Computed values

compound  symmetry  case  method  remark  result
low-density amorphous structure of InGaZnO4 at 4.75 grams per cubic centimetre  -  O atom (of a hydroxyl; neighbours Ga at 1.83 Å (which has 4 O), Zn at 2.01 Å (4 O); H at 0.975 Å; 0.97 Å from the defect) at interstitial H (charge -1; as a hydroxyl; nearest metals Ga at 2.3 Å, Zn at 2.4 Å, In at 2.6 Å, Zn at 2.9 Å and In at 3.0 Å)  LAK ΔSCF on r²SCAN geometries  a learned potential made the glass; metals trap two of the electrons, and in HSE06 such forms are almost never as stable as charge +1; without the cell's charged background, about 0.2 eV higher per unit of positive charge  O 1s XPS binding energy shift vs. the mean over O atoms in the defect-free film 1.46 eV
the gas-phase reaction Si(CH3)3(OCH3) + SiF(OSiH3)3 → SiF(CH3)3 + Si(OCH3)(OSiH3)3  -  second reactant: a molecular model of a fluoride; surface modeled: silica  ωB97M-V//ωB97X-D3(BJ)  not checked against measurements  heat of reaction ΔH at 298 K -12.9 kJ mol⁻¹; ΔG_rxn (100 °C, 1 bar) -14.6 kJ mol⁻¹; ΔG_rxn (200 °C, 1 bar) -14.7 kJ mol⁻¹; ΔG_rxn (300 °C, 1 bar) -14.7 kJ mol⁻¹; ΔG_rxn (400 °C, 1 bar) -14.6 kJ mol⁻¹
silicon-doped P6₃mc GaN with 1.39% substitution on the gallium sublattice (6.1×10²⁰ dopant atoms/cm³)  -  without spin-orbit coupling, periodic arrangement of neutral dopant atoms, undoped bulk r2SCAN cell dimensions  TASK on r²SCAN geometries  the same calculation in HSE06 missed its lab check  calculated host band gap change from the same number of free electrons alone (jellium countercharge, no dopant atoms) -0.024 eV; absorption-edge blueshift for the pristine host with as many added electrons and a uniform compensating background 1.050 eV; optical effective mass of the undoped host with the same number of electrons added in a jellium background 0.362 mₑ; unscreened ωp of the jellium-compensated pristine host at equal electron concentration 1.53 eV
4H-SiC  -  Y substitutional on C, Wyckoff 2a site, 4-fold coordinated by Si, mean neighbour distance 1.89 Å  HSE06  a charge may not be stable; an unsure finite-size correction; the host's gap may be too narrow; not checked against measurements  trap level Et − Ev (5+/4+) 0.02 eV; trap depth Ec − Et (5+/4+) 3.12 eV
rutile NbO2  #136  r2SCAN lattice parameters and atomic positions  LAK + Boltzmann transport with a constant relaxation time  the same calculation in r2SCAN missed its lab check on Hall coefficients for a constant mean free path; the lattice has imaginary phonons at 295 K in one or more functionals; so anisotropic that a polycrystal's value can lie far from the mean  ordinary Hall effect (OHE) coefficient in a weak a-axis magnetic field at 295 K (negative for electrons) -1.64 ×10⁻¹⁰ m³/C; low-field ordinary RH (295 K, H ∥ c) -3.22 ×10⁻¹⁰ m³/C; directional mean of the ordinary Hall coefficient for ωcτ ≪ 1 at 295 K (RH < 0 for electrons) -2.17 ×10⁻¹⁰ m³/C
gas-phase dissociation 4-CF3C6H4NH2 → C7H4F3 (SMILES FC(F)(F)c1cc[c]cc1) + NH2  -  parent molecule: 4-(trifluoromethyl)aniline  r²SCAN-D4//ωB97X-D3(BJ)  not checked against measurements  energy required to break the bond at T = 0 K 4.28 eV
substitutional As on one Sc site 4.8 Å below the Sc-terminated ScSi(010) surface  -  axes c < a < b  RPBE on rescaled rev-vdW-DF2 geometries  the same calculation in rev-vdW-DF2 missed its lab check on pure metals  energy change on replacing one scandium atom with arsenic drawn from gaseous AsH3 less 3/2 H2, the removed atom going to solid scandium 2.48 eV
elementary step CH2CC* + O* → CHCC* + OH* on Ru(10-11)  -  -  r²SCAN+rVV10//rev-vdW-DF2  the same calculation in rev-vdW-DF2 missed its lab check  ETS − EIS, with the reactants adsorbed separately as the initial state 1.75 eV
gas-phase reaction Ca(Me-amd)2 → Ca(Me-amd) + Me-amd  -  Me-amd: N,N'-dimethylacetamidinato  PBE0-D3(BJ)  not checked against measurements  bond-breaking enthalpy at 298 K 402.9 kJ mol⁻¹; ΔS(298 K, 1 bar) for the reaction 192 J/(mol K)
adsorbate-free β-Si3N4(0001)  -  surface Si atom (bonded to 3 N, and to F of the adsorbate; 0.2 Å below the adsorbate-free surface's top heavy atom) beside reacted HF (split into F (on Si) and H (on N)), coverage = 0.67/nm2  r²SCAN ΔSCF on r²SCAN+rVV10 geometries  its lab check passed, but had no case like this; the surface is metastable, as it has a lower form; other products may be lower  Si 2p3/2 core-electron binding energy (CEBE) from the adsorbate-free substrate's vacuum level on a scale anchored to one measured line 107.81 eV; Si 2p3/2 binding energy shift relative to the substrate peak 1.00 eV; initial-state Si 2p3/2 chemical shift referenced to the substrate signal 0.56 eV; Si 2p3/2 core-level shift from the substrate line (final-state part only) 0.44 eV
iPrOH adsorbed on bare Ta(110)  -  coverage 0.81 per nm², intact  r²SCAN+rVV10  at best metastable, as a reacted form is lower in r2SCAN+rVV10  Bader charge on the adsorbate (net, positive for electron loss) -0.09 e; work function change upon adsorption -1.01 eV
gas-phase ion-pair formation e⁻ + Ti(vinyl)Cl3 → Ti(vinyl)Cl2⁺ + Cl⁻ + e⁻  -  -  PBE0-D3(BJ)//ωB97X-D3(BJ)  not checked against measurements  thermodynamic threshold (T = 0 K) 8.31 eV
transfer of the cyclopentadienyl ring from adsorbed CpAl(CH3CH(CH2)CH3)2 to the Al/Sc-terminated Al3Sc(111) surface to leave adsorbed Al(CH3CH(CH2)CH3)2  -  -  optB88-vdW//rev-vdW-DF2  this method puts whole depositions too far uphill  reaction energy at infinite separation of the adsorbed species -1.14 eV
dissociation of adsorbed CH3CH into CH2CH* and H* on Si-terminated TaSi2(10-12)  -  -  RPBE//rev-vdW-DF2  -  activation energy from the adsorbed reactant 0.79 eV
amorphous Al2O3  -  reaction Al-O + H2O → Al-OH + H-O of one molecule with one Al-O bond, at one 1.72 Å bond picked for a low transition state, with the attacked Al bonded to 4 O, and the leaving O to 3 Al at angles of 127° and 148° to the bond  PBE0-D3(BJ) on r²SCAN+rVV10 geometries  a learned potential made the glass  calculated Γ-point band gap of the cell before the molecule is introduced 6.23 eV; calculated zone-center band gap of the supercell with the intact molecule next to the reaction site 6.36 eV
Al0.67Sc0.33N (wurtzite), La content 16.7% of cation sites  -  uniform switching path through layered-hexagonal, (0001) film, ε_biax = +2%, one quasirandom Al24Sc16La8N48 cell  LDA  the same calculation in r2SCAN+rVV10 missed its lab check; real films switch at far lower fields  homogeneous-switching coercive field from the path's steepest slope, forward 15.9 MV/cm; intrinsic coercive field from the maximum slope of the switching path, backward 20.1 MV/cm
interstitial N2 molecule in In2O3 (amorphous)  -  site beside a cavity, molecular N2 when q = 0, no metal–N bond at either end, n-type limit with EF at the CBM, vs. N2 gas  HSE06 (relaxed in HSE06)  a learned potential made the glass; not checked against measurements; without dispersion; one site in one model  defect formation energy E^f[X^q] for q = 0 1.42 eV
single gas-phase pair of neutral S and I atoms  -  state: lowest found, energy reference: free atoms  scalar-relativistic Hartree-Fock  not checked against measurements  energy relative to the separated atoms at R = 0.25 Å 8885.9 eV; energy relative to the separated atoms at R = 0.3 Å 5935.4 eV; energy relative to the separated atoms at R = 0.35 Å 4041.9 eV; energy relative to the separated atoms at R = 0.4 Å 2840.6 eV; energy relative to the separated atoms at R = 0.45 Å 2067.6 eV; energy relative to the separated atoms at R = 0.5 Å 1552.8 eV
amorphous indium gallium zinc oxide with an atomic ratio of In:Ga:Zn = 2:2:1  -  Zn atom (bonded to 5 O; 3.03 Å from the defect) at interstitial H (charge +1; as a hydroxyl; nearest metals Ga at 2.3 Å, Ga at 2.5 Å, Ga at 2.5 Å, In at 2.6 Å and Zn at 3.0 Å)  r2SCAN  not checked against measurements; a learned potential made the glass; without the cell's charged background, about 0.2 eV higher per unit of positive charge; with the core hole its sign may differ  ΔEB(Zn 1s, initial state) with respect to the pristine-film Zn average -0.39 eV; Zn 1s binding energy shift without final-state effects, relative to the same atom in the absence of the defect 0.42 eV
cleavage of IrH(PF3)3* into IrH(PF3)2* and PF3* on IrSi(011) terminated by Si (axis convention b < a < c)  -  -  harmonic transition-state theory on RPBE//rev-vdW-DF2  -  log10(kf/s⁻¹) at 200 °C 5.0; log10(kf/s⁻¹) at 300 °C 6.5; log10(kf/s⁻¹) at 400 °C 7.6; log10 of the reverse rate constant in s⁻¹ at 300 °C, per site at unit coverages -0.8
bare W(110)  -  reaction imidazole → N2C3H3* + H* (by N-H scission), 1.13 nm² cell  r²SCAN+rVV10  this method missed its lab check on barriers  ETS − EIS, with the adsorbed state as initial state (IS) 1.06 eV; apparent activation energy relative to the separated reactants -1.78 eV
reaction MoH2Cl3(g) + e⁻ → MoHCl3(g) + H⁻(g)  -  -  B2GP-PLYP-D3(BJ)//ωB97X-D3(BJ)  not checked against measurements  thermodynamic threshold (T = 0 K) 1.35 eV
ZnTe  F-43m  interstitial Si  HSE06  the guest may have taken a host atom's site  r_min(Si–Zn), charge state q = -2 2.29 Å
amorphous HfO2 with 6.7 OH per nm²  -  surface Hf atom (bonded to 6 O, and to O of the adsorbate; 3.1 Å below the adsorbate-free surface's top heavy atom) beside reacted hexafluoroacetylacetone (enol) (split into C5HF6O2 (on Hf) and H (on O)), coverage 0.84 per nm²  r²SCAN ΔSCF on r²SCAN+rVV10 geometries  its lab check passed, but had no case like this; one small patch, and a learned potential made the glass; its calibration, in a metal, may not carry over; other products may be lower; less sure for a transition metal in a compound  Hf 4f7/2 core-electron binding energy (CEBE) from the adsorbate-free substrate's vacuum level on a scale anchored to one measured line 21.17 eV
a free-standing (111) film of 8 cation layers cut from polar orthorhombic (Pca21) ZrO2  -  polar axis c, in-plane lattice relaxed, with areas as cut, bare  r²SCAN+rVV10  not checked against measurements  interlayer spacing between cation layers 7 and 8 (numbered from the positively polarized surface) 2.985 Å
amorphous WO3 with 4.1 OH/nm² (model of the native oxide on W)  -  MoO2Cl2 adsorbed on a full inhibitor layer of ethanol (bound by EtOH + OH* → C2H5O* + H2O; 3.4 per nm²), cell footprint 1.46 nm²  transition-state theory on ωB97M-V//r²SCAN+rVV10  not checked against measurements; one patch of a glass that a learned potential made; with estimated vibrations  molecular desorption activation energy from the local Arrhenius slope at 400 °C 0.78 eV; decadic logarithm of the molecular desorption rate constant in s⁻¹ at 250 °C 9.7; decadic logarithm of the molecular desorption rate constant in s⁻¹ at 400 °C 11.4; decadic logarithm of the molecular desorption rate constant in s⁻¹ at 550 °C 12.4
reactant complex of the gas-phase reaction Mo(cyclo[CH2CHCHCHCHCHCH])(CO)2 + Si(OH)2(OSiH3)2 → MoH(cyclo[CH2CHCHCHCHCHCH])(OSi(OH)(OSiH3)2)(CO)2  -  singlet; second reactant: a molecular model of a geminal silanol; surface modeled: silica  ωB97M-V//ωB97X-D3(BJ)  not checked against measurements  H − H(separated reactants) at 298 K -119.5 kJ mol⁻¹
orthorhombic NiSi  #62  off-center substitutional H at the Ni site  LAK + defect scattering theory  not checked against measurements  Δρ0,avg/c in the dilute limit 14.9 μΩ cm per at.%
tetragonal WSi2  #139  C11b phase, under uniaxial tensile stress along [001]  r2SCAN  not checked against measurements; in r2SCAN an instability sets in before the peak  engineering tensile strain at peak stress 17.5 %
tetragonal polymorph of Hf0.5Zr0.5O2 (P42/nmc)  -  coherent with the (101) plane of the polar phase at -2% biaxial strain, in its own most stable orientation, one SQS supercell (Hf16Zr16O64)  PBEsol  not checked against measurements  direction-averaged optical permittivity 5.38
gaseous CHClI2⁻  -  doublet, in loosely held pieces, anion of: chlorodiiodomethane  ωB97X-D3(BJ)  -  unpaired spin population on hydrogen from Hirshfeld analysis 0.04; unpaired spin population on chlorine from Hirshfeld analysis 0.16; minimum I atomic spin population (Hirshfeld) 0.00; highest Hirshfeld spin population among the iodine atoms 0.13
third activated complex of the reaction in which HF splits the silicon–tin bond of SiH3-SnH3 (a cluster mimicking SiGeSn) in aqueous solution  -  3 further explicit waters, etchant at 1 mol/L, associative path; at this point: 2 H transfers  ωB97M-V/SMD//B3LYP-D4  -  central Si atomic charge (IAO) 1.08 e; IAO partial charge of the leaving tin atom 0.11 e